Task: estimate the HSE06 hybrid DFT result for tetragonal Ga5InPt2Zr8 (space group I4/mmm).
Answer: volume per atom 18.9 Å3/atom

Task: estimate the r2SCAN meta-GGA result for W substituting for Sc (12-fold site) in Sc4PdIn3 (space group P4/mmm) (12.5% W).
Answer: lattice constant a 3.212 angstrom, unit-cell edge length c 15.89 angstrom, average distance from the dopant site to its 12 nearest neighbors 3.083 angstrom and atomic volume change ΔΩ/Ω_0 -3.682 %

Q: What does r2SCAN meta-GGA give for a Fe-on-Mn substitution in tetragonal Al8Mn4Y (space group I4/mmm) (with 12.5% iron)?
A: The electronic density of states near the Fermi level (within about 0.4 eV) is 0.472 states/eV per atom, the spin polarisation in the vicinity of the Fermi level is -38.92 %, the total spin moment per cell is 20.18 μB and the maximum local spin moment is 2.977 μB.

Q: What does r2SCAN+D3(BJ)-ATM give for the trigonal Cu2LaSi2Y(11-20) surface (space group P-3m1) (6.2 Å thick layer) (remark: doubtful: the cells may differ in a second way, such as a distortion that only some of them made, so their differences needn't come from the stated change)?
A: The surface energy per unit area is 1.78 J m-2.

Q: What does r2SCAN+SOC give for orthorhombic AlCuPdPt (space group Fmmm)?
A: The volume per atom is 13.6 Å3/atom.

Task: estimate the r2SCAN meta-GGA result for a Si-on-N substitution in tetragonal Ba3N2OZn (space group P4/mmm) (site fraction 1/8).
Answer: lattice constant a 4.145 angstrom, unit-cell edge length c 9.447 angstrom, ⟨d_NN⟩ at the dopant site 2.165 angstrom and atomic volume change ΔΩ/Ω_0 4.961 %

Q: What does GGA-PBEsol give for cubic Cd4Gd3LaPd8 (space group Pm-3m)?
A: The heat of formation is -0.65 eV atom⁻¹.

Task: estimate the vdW-DF2 result for rhombohedral Al2CoFe4 (space group R-3m).
Answer: heat of formation -0.27 eV atom⁻¹